Compound  Symmetry  System  Functional  Remark  Surface energy [J/m^2]
LaNi2Al5  #71  (010) surface, 7.0 Å thin film  hybrid DFT (HSE06)  doubtful: it includes the strain energy of another functional's geometry  1.7
SrMg2As2  #164  (11-20) surface, 13.2 Å thin film  DFT-LDA  doubtful: it includes the strain energy of another functional's geometry  0.9
RbHgF2Br  P21/m  (010) surface, 4.8 Å film  DFT (PBEsol)  -  0.1
MnFe2Ni  #99  (110) surface, 6.9 Å thin film  MEAM (force field)  -  2.0
Ba2Nb2O7  #12  (110) surface, 12.4 Å thin film  hybrid DFT (HSE06)  -  0.4
TiV2  #139  (110) surface, 4.3 Å thin film  HSEsol  doubtful: it includes the strain energy of another functional's geometry  2.5
LaNiAs2  P4/nmm  (100) surface, 5.9 Å film  mBEEF  doubtful: it includes the strain energy of another functional's geometry  1.0
MgPbS2  #166  (11-20) surface, 9.7 Å thin film  N12  doubtful: it includes the strain energy of another functional's geometry  0.5
BaTiRhP2  #119  (100) surface, 7.9 Å thin film  BEEF-vdW  doubtful: it includes the strain energy of another functional's geometry  1.3
TiHf2NbC4  #160  (11-20) surface, 8.0 Å thin film  PET-OMAD-S (machine-learned potential)  -  3.6
Sc4IrCu2In  #166  (11-20) surface, 9.3 Å thin film  PET-OMat-S (machine-learned potential)  -  1.1
Sc4RhGa3  #123  (110) surface, 4.7 Å thin film  PET-OMAD-S (machine-learned potential)  -  1.4